DFT results

1. tetragonal Mg-Zr-Mo compound MgZr2Mo [P4/mmm, No. 123]: DFT-PBEsol formation energy -0.01 eV/atom
2. hexagonal Sr-Ni-Cu compound Sr2NiCu [P63/mmc, No. 194]: DFT-r2SCAN formation energy -0.04 eV/atom
3. orthorhombic Mn-Fe-Co compound Mn3Fe4Co [Pmm2, No. 25]: DFT (LDA) (remark: doubtful: it includes the strain energy of another functional's geometry) formation energy -0.10 eV/atom
4. orthorhombic Mg-Fe-Ga compound Mg2FeGa3 [Cmcm, No. 63]: DFT-r2SCAN formation energy -0.15 eV/atom
5. Ga6Te2Se3S [Cm]: SCAN+rVV10 (remark: doubtful: it includes the strain energy of another functional's geometry) formation energy -0.51 eV/atom
6. Zr6MnIn2 [P-62m]: r2SCAN-L formation energy -0.21 eV/atom
7. orthorhombic hafnium zinc oxide Hf3ZnO [Cmcm, No. 63]: DFT-HSE06 formation energy -1.14 eV/atom
8. Rb4OBr2 [I4/mmm]: optPBE-vdW formation energy -1.67 eV/atom
9. orthorhombic ordered Ba3Al0.5In1.5O6 [Amm2, No. 38]: DFT (LDA) (remark: doubtful: it includes the strain energy of another functional's geometry) formation energy -2.75 eV/atom
10. orthorhombic cobalt nickel palladium silicide Co2NiPd2Si10 [Immm, No. 71]: vdW-DF-cx (remark: doubtful: it includes the strain energy of another functional's geometry) formation energy -0.34 eV/atom
11. orthorhombic barium calcium titanium fluoride Ba2CaTi3F18 [Immm, No. 71]: DFT-PBEsol formation energy -3.65 eV/atom
12. orthorhombic tantalum pentoxide [Pbam, No. 55]: BLYP formation energy -3.04 eV/atom [measured: Ta2O5 (phase not stated): formation enthalpy = -2090 kJ/mol (298 K)]
13. BaSrLi2Bi2Te6 [Pm]: MACE-MPA-0 (machine-learned potential) formation energy -0.93 eV/atom
14. Ag2Nb2Se5S [Amm2]: SG4 (remark: doubtful: it includes the strain energy of another functional's geometry) formation energy -0.59 eV/atom
15. La3AuAg3 [Imm2]: OFR2 (remark: doubtful: it includes the strain energy of another functional's geometry) formation energy -0.39 eV/atom
16. monoclinic Ge2SbPTe6 [Pm, No. 6]: DFT-HSE06 (remark: doubtful: it includes the strain energy of another functional's geometry) formation energy 0.05 eV/atom